CaRhSiN (space group P4/nmm)
functional: GAM
remark: doubtful: it includes the strain energy of another functional's geometry
E_form: -0.8 eV per atom

AlGa3Sb4O16 (space group C2)
functional: r²SCAN
E_form: -2.0 eV per atom

LaYNi7 (space group R3m)
functional: MACE-MPA-0 (machine-learned potential)
E_form: -0.3 eV per atom

Rh2NiZn3 (space group P-3m1)
functional: MACE-MPA-0 (machine-learned potential)
E_form: -0.4 eV per atom